Simulation summary

Task: estimate the rSCAN result for a (100)-oriented surface of orthorhombic Ga3In2N2As3 (Imm2) (3.9 Å thick layer) (remark: doubtful: it includes the strain energy of another functional's geometry).
Answer: surface energy 0.52 J/m²

Task: estimate the MACE-MPA-0 (machine-learned potential) result for a (11-20)-oriented surface of trigonal cadmium metaarsenate (CdAs2O6) (P-31m) (7.3 Å thick layer).
Answer: surface energy 0.90 J/m²

Task: estimate the PET-OMAD-S+D3(BJ) (machine-learned potential) result for a (11-20)-oriented surface of trigonal Al3PAs2 (P3m1) (7.9 Å thick layer).
Answer: surface energy 1.11 J/m²

Task: estimate the DFT (LDA) result for a (100)-oriented surface of tetragonal TaSiAs (P4/nmm) (8.7 Å thick layer) (remark: doubtful: it includes the strain energy of another functional's geometry).
Answer: surface energy 2.22 J/m²